First-principles data

compound & system & method & remark & Bader charge on the reacting O atom in the transition state [e] & Bader charge on the reacting H atom in the transition state [e] & Bader charge on the reacting Sn atom in the transition state [e] & Bader charge on the reacting N atom in the transition state [e] \\
\hline
non-crystalline SiO$_{2}$ with 4.1 surface OH per nm² & reaction O-H* + O-Sn(NMe2)3* → (O)2Sn(NMe2)2* + HNMe2 (later ligand exchange; following O-H* + Sn(NMe2)4 → O-Sn(NMe2)3* + HNMe2; the grafted Sn is bonded to one O of the surface), surface supercell of 1.45 nm² & r2SCAN+rVV10 & one patch of a glass that a learned potential made & -1.54 & 0.55 & 2.24 & -1.20 \\